[PBEsol on HSE06 geometries] corundum (alumina), lanthanum-yttrium pair (La_Al–Y_Al), charge +2, spin 1, about C1 symmetry, nucleus: O with 3 Al at 1.86 to 1.92 Å, 1 O at 2.11 Å and 1 La at 2.24 Å, 2.11 Å from the atom with the most spin: isotropic ¹⁷O hyperfine coupling a = -22.5 MHz, axial ¹⁷O hyperfine coupling b (A∥ = a + 2b) = -23.8 MHz, quadrupole coupling eQVzz/h of ¹⁷O = -3.52 MHz, net spin on the atom (in its Voronoi cell) = 0.289 electrons
[PBEsol on HSE06 geometries] monoclinic hafnium oxide [P21/c], indium-lithium pair (In_Hf–Li_i), charge +1, spin 1/2, about C1 symmetry, nucleus: O with 2 Hf at 2.06 to 2.13 Å, 1 Li at 2.13 Å and 1 In at 2.15 Å, 4.95 Å from the atom with the most spin: isotropic ¹⁷O hyperfine coupling a = -3.58 MHz, axial ¹⁷O hyperfine coupling b (A∥ = a + 2b) = -4.53 MHz, net spin on the atom (in its Voronoi cell) = 0.028 electrons